Simulation summary

BEEF-vdW gives ZnAl₂GeN₄ (space group I-42m) a theoretical Eg of 2.76 eV.